First-principles data

With LAK on r²SCAN geometries, we obtain for a Ga atom (bonded to 5 O at 1.88 to 2.01 Å) in a-In-Ga-O (cation ratio In:Ga = 1:5) (melt-quench model no. 8, without defects) (remark: such values missed their lab check; a learned potential made the glass; the sign means little, as η is near 1) a C_Q(⁷¹Ga) of 12.9 MHz.
Calculations on MgF2 (magnesium fluoride) (P42/mnm) (rutile structure, uniaxial tensile stress along [100]) with r2SCAN yield a separation of the magnesium–fluorine neighbours most extended by the load at 27.5% applied tensile strain of 2.292 angstrom, a separation of the magnesium–fluorine neighbours most extended by the load at 30% applied tensile strain of 2.341 angstrom and a separation of the magnesium–fluorine neighbours most extended by the load at 32.5% applied tensile strain of 2.392 angstrom.
Calculations on P42/nmc tetragonal ZrO2, Na on 6.25% of cation sites, compensating O vacancies on 4.69% of O sites (stress-free, Zr30Na2O61 SQS supercell, one configuration) with LDA (remark: not checked against measurements) yield a direction-averaged optical permittivity of 5.36.
Calculations on missing O atom near the interface of a GeO2 film on Ge(001) (interface 1, depth 0.4 Å into a-GeO2, 2 germanium neighbors) with HISS (remark: one site in one model; not converged with the cell's size; the same calculation in HSE06 missed its lab check) yield an effective Hubbard correlation energy U of the defect at charge +1 of -0.13 eV.
Calculations on a substitutional ruthenium impurity at the cadmium site (Ru(Cd)) in sphalerite-type cadmium telluride (charge +2, atom: Cd with 4 Te at 2.81 to 2.97 Å, 4.6 Å from the defect) with PBEsol ΔSCF on r²SCAN geometries (remark: such values missed their lab check, which had only other elements) yield a Cd 3d BE shift vs. pristine crystal of 0.42 eV.
With PBEsol on HSE06 geometries, we obtain for Al on C's site next to B on C's site in C (Fd-3m) (charge +1, spin 1/2, about Cs symmetry, nucleus: C with 4 C at 1.53 to 1.54 Å, 2.37 Å from the atom with the most spin, mean of 2 alike) (remark: probably depends on the cell's size) a ¹³C isotropic hyperfine parameter a_iso of 6.93 MHz, a ¹³C anisotropic hyperfine parameter b (A∥ = a + 2b) of 3.88 MHz and a site spin magnetisation (Voronoi-cell integration) of 0.026 electrons.
With r2SCAN, we obtain for an additional F atom in a-Cu50Ta50 (multi-cell average, minimum-energy site) (remark: a learned potential made the glass) a closest host-atom distance from F of 2.13 angstrom and a CN of F of 4.
Calculations on an ordered monolayer of the alkyne C14H26 (R-C≡CH → RCC* + ½ H2, R = dodecyl) on bare RuAl(110) surface (coverage 5.32 molecules nm⁻², 2 per surface cell) with r²SCAN+rVV10 on rev-vdW-DF2 geometries (remark: this kind of calculation missed its lab check; r2SCAN+rVV10's magnetism here may be an artefact; such changes were mostly too negative) yield a Φ_coated − Φ_uncoated of -1.30 eV.
With RPBE on rescaled r²SCAN geometries, we obtain for helium interstitial migration in TiSi (titanium monosilicide) (Pnma) (remark: not checked against measurements) an Em (3D diffusion, without ZPE) of 0.87 eV and a migration energy Em for three-dimensional diffusion including r2SCAN ZPE of 0.90 eV.
Calculations on an N vacancy near the interface of Si3N4 on the polar faces of GaN (1.4 Å into the GaN from interface 1, the Ga face, (0001), of GaN against Si3N4) with r2SCAN (remark: one site in one model; one charge is only metastable; a lower state of another sort isn't counted; the same calculation in HSE06 missed its lab check) yield a thermodynamic charge transition level ε(0/-1) referenced to the GaN valence band maximum of 2.62 eV.
Calculations on the reaction Y-O-H* + Sn(NMe2)4 → Y-O-Sn(NMe2)3* + HNMe2 (next cycle's ligand exchange; following O-H* + YCp3 → O-Y(C5H5)2* + CpH and then O-Y(C5H5)2* + H2O → O-Y(C5H5)(OH)* + CpH and then O-Y(C5H5)(OH)* + H2O → O-Y(OH)2* + CpH; the grafted Y is bonded to three O and one OH of the surface) on α-cristobalite SiO2(101) with 4.9 single silanols per nm² (1.63 nm² cell) with transition-state theory on r²SCAN+rVV10 (remark: this method missed its lab check on barriers; a barrierless path may exist; a surface group had already gained or lost an atom, unlike in the equation; the starting fragment isn't quite the equation's) yield a log10(kf/s⁻¹) at 100 °C starting from the adsorbed pre-reaction complex of 9.6, a log10(kf/s⁻¹) at 200 °C starting from the adsorbed pre-reaction complex of 10.3, a log10(kf/s⁻¹) at 300 °C starting from the adsorbed pre-reaction complex of 10.8 and a log10(kf/s⁻¹) at 400 °C starting from the adsorbed pre-reaction complex of 11.1.
Calculations on a Ta atom (in Cl4Ta; bonded to 4 Cl, and to N of the surface) of the adsorbed product of the step TaCl5 → TaCl4* + Cl* on bare TiN(100) surface (adsorption density 0.86 nm⁻²) with RPBE ΔSCF on r²SCAN+rVV10 geometries (remark: its lab check passed, but had no case like this; its calibration, in a metal, may not carry over; the product may have lower forms; less sure for a transition metal in a compound) yield a binding energy of the Ta 4f7/2 photoemission line (zero at the Fermi level, calibrated using one measured line) of 23.76 eV.